Computed values

Sc₃Ti₅N₈ (R3̄m) was studied in MS0, where its near-Fermi-level density of states (DOS, window half-width ≈ 0.4 eV) equals 0.329 states/eV per atom. Sn substituting for Ga (5-fold site) in Fr2Ga3 (Fmmm) (1 in 18) was studied in PET-MAD-S 1.6 (machine-learned potential), where its substitutional energy equals 0.01 eV. Within MACE-MPA-0 (machine-learned potential), MnPtSeS3 (Pm) (remark: not the ground state; doubtful: it includes the strain energy of another functional's geometry) is found to have a ΔE_mix vs. P2/m MnPtSe₄ and P2/m MnPtS₄ of 2.851 meV per atom. Ti₆CN₂ (P4₂/mnm) was studied in DFT-PBEsol, where its mean atomic volume equals 12.3 Å³/atom.